Computed values

crystal, symmetry, system, theory, remark, result
Au6Ag2Zn3, C2/m, -, HISS, -, DOS within ~0.4 eV of EF 0.212 states/eV per atom
ScAu4, C2/m, -, DFT (r2SCAN), "doubtful: the average over energy may be far from the value at the Fermi level itself, and can even change the other way", DOS within ~0.4 eV of EF 0.267 states/eV per atom
CoPdAs6, C2/m, -, AM05, doubtful, DOS within ~0.4 eV of EF 0.383 states/eV per atom
Co4Ag5Cu3, P3m1, "Fe incorporated on the Co sublattice (next to 9 Co and 3 Cu), with 25% iron", hybrid DFT (HSE06), -, DOS within ~0.4 eV of EF 0.322 states/eV per atom; degree of spin polarisation around EF -29.41 %; total spin magnetic moment of the cell 9.286 μB; highest spin moment of any atom 3.355 μB